Simulation summary

We ran DFT-r2SCAN on Pd$_{5}$Te$_{4}$ (Pmm2) and found that its root-mean-square Fermi velocity is 3.23 10⁵ m/s, its plasma frequency along a is 3.65 eV, its plasma frequency along b is 2.77 eV and its plasma frequency along c is 2.99 eV.
We ran DFT-r2SCAN on K3BaNb4O12 (Im-3m) and found that its root-mean-square Fermi velocity is 5.21 10⁵ m/s, its plasma frequency along a is 2.87 eV, its plasma frequency along b is 2.87 eV and its plasma frequency along c is 2.87 eV.
When CuS (F$\bar{4}$3m) is calculated with DFT-r2SCAN, the root-mean-square Fermi velocity is 5.28 10⁵ m/s, the plasma frequency along a is 5.91 eV, the plasma frequency along b is 5.91 eV and the plasma frequency along c is 5.91 eV.
We ran DFT-r2SCAN on PdY (Cmcm) and found that its root-mean-square Fermi velocity is 5.49 10⁵ m/s, its plasma frequency along a is 4.64 eV, its plasma frequency along b is 3.63 eV and its plasma frequency along c is 5.78 eV.